Computed values

Within the Bethe-Salpeter equation (on r2SCAN's bands), rock-salt BaO (Fm-3m) is found to have a lowest singlet exciton binding energy from the Bethe–Salpeter equation of 0.347 eV, an energy offset ΔE of the lowest optically bright exciton from the lowest singlet state of 227 meV, a splitting between the lowest singlet and the first non-dark singlet of 227 meV and a singlet–triplet exchange splitting of the lowest exciton of 18.2 meV. Experimentally, BaO (Fm-3m) has an exciton binding energy of 56 meV.

matlockite-type CaHBr was studied in the Bethe-Salpeter equation (on r2SCAN's bands), where its lowest singlet exciton binding energy from the Bethe–Salpeter equation equals 0.519 eV, its splitting between the lowest singlet and the first non-dark singlet equals 73 meV and its singlet–triplet exchange splitting of the lowest exciton equals 440.9 meV.

triclinic K3Na5Ti4O12 (P1, No. 1) (gap: G0W0) was studied in the Bethe-Salpeter equation (on r2SCAN's bands), where its lowest singlet exciton binding energy from the Bethe–Salpeter equation equals 1.904 eV, its energy offset ΔE of the lowest optically bright exciton from the lowest singlet state equals 112 meV, its splitting between the lowest singlet and the first non-dark singlet equals 0.000 meV, its first bright exciton's total oscillator strength equals 0.11 per nm³, its polarization-maximized oscillator strength of the lowest bright excitonic transition equals 0.3 per nm³ and its singlet–triplet exchange splitting of the lowest exciton equals 72.2 meV.

Within the Bethe-Salpeter equation (on r2SCAN's bands), L-Mg2NF (gap: HSE06) is found to have a lowest singlet exciton binding energy from the Bethe–Salpeter equation of 0.368 eV, an energy offset ΔE of the lowest optically bright exciton from the lowest singlet state of 0.000 meV, a first bright exciton's total oscillator strength of 0.66 per nm³, a polarization-maximized oscillator strength of the lowest bright excitonic transition of 2.0 per nm³ and a singlet–triplet exchange splitting of the lowest exciton of 50.7 meV.

Within the Bethe-Salpeter equation (on r2SCAN's bands), Sn2OF2 (C2/m) is found to have a lowest singlet exciton binding energy from the Bethe–Salpeter equation of 0.352 eV, an energy offset ΔE of the lowest optically bright exciton from the lowest singlet state of 0.000 meV, a splitting between the lowest singlet and the first non-dark singlet of 0.000 meV, a first bright exciton's total oscillator strength of 2.24 per nm³, a polarization-maximized oscillator strength of the lowest bright excitonic transition of 6.7 per nm³ and a singlet–triplet exchange splitting of the lowest exciton of 426.0 meV.

Ba3SnTa2O9 (P63/m) (gap: G0W0) was studied in the Bethe-Salpeter equation (on r2SCAN's bands), where its lowest singlet exciton binding energy from the Bethe–Salpeter equation equals 0.425 eV, its energy offset ΔE of the lowest optically bright exciton from the lowest singlet state equals 2 meV, its splitting between the lowest singlet and the first non-dark singlet equals 2 meV, its first bright exciton's total oscillator strength equals 2.03 per nm³, its polarization-maximized oscillator strength of the lowest bright excitonic transition equals 3.0 per nm³ and its singlet–triplet exchange splitting of the lowest exciton equals 254.5 meV.

tetragonal ThNF (P4/nmm, No. 129) was studied in the Bethe-Salpeter equation (on r2SCAN's bands), where its lowest singlet exciton binding energy from the Bethe–Salpeter equation equals 0.516 eV, its energy offset ΔE of the lowest optically bright exciton from the lowest singlet state equals 177 meV, its first bright exciton's total oscillator strength equals 1.03 per nm³, its polarization-maximized oscillator strength of the lowest bright excitonic transition equals 1.5 per nm³ and its singlet–triplet exchange splitting of the lowest exciton equals 76.9 meV.

Within the Bethe-Salpeter equation (on r2SCAN's bands), tetragonal SrCu2O2 (I4_1/amd, No. 141) is found to have a lowest singlet exciton binding energy from the Bethe–Salpeter equation of 0.266 eV.

monoclinic KBiO2 (C2/c, No. 15) (gap: HSE06) was studied in the Bethe-Salpeter equation (on r2SCAN's bands), where its lowest singlet exciton binding energy from the Bethe–Salpeter equation equals 0.392 eV, its splitting between the lowest singlet and the first non-dark singlet equals 354 meV and its singlet–triplet exchange splitting of the lowest exciton equals 112.3 meV.

Within the Bethe-Salpeter equation (on r2SCAN's bands), tetragonal BaSrI2F2 (P4mm, No. 99) is found to have a lowest singlet exciton binding energy from the Bethe–Salpeter equation of 0.492 eV, an energy offset ΔE of the lowest optically bright exciton from the lowest singlet state of 0.000 meV, a first bright exciton's total oscillator strength of 0.28 per nm³, a polarization-maximized oscillator strength of the lowest bright excitonic transition of 0.4 per nm³ and a singlet–triplet exchange splitting of the lowest exciton of 102.8 meV.

Within the Bethe-Salpeter equation (on r2SCAN's bands), rhombohedral CsPbF3 (R3c, No. 161) is found to have a lowest singlet exciton binding energy from the Bethe–Salpeter equation of 0.645 eV, an energy offset ΔE of the lowest optically bright exciton from the lowest singlet state of 0.000 meV, a first bright exciton's total oscillator strength of 1.71 per nm³ and a singlet–triplet exchange splitting of the lowest exciton of 363.7 meV.

Within the Bethe-Salpeter equation (on r2SCAN's bands), orthorhombic GaAsH2Cl2 (Pmmn, No. 59) is found to have a lowest singlet exciton binding energy from the Bethe–Salpeter equation of 0.768 eV, an energy offset ΔE of the lowest optically bright exciton from the lowest singlet state of 4 meV, a first bright exciton's total oscillator strength of 5.05 per nm³, a polarization-maximized oscillator strength of the lowest bright excitonic transition of 15.2 per nm³ and a singlet–triplet exchange splitting of the lowest exciton of 200.1 meV.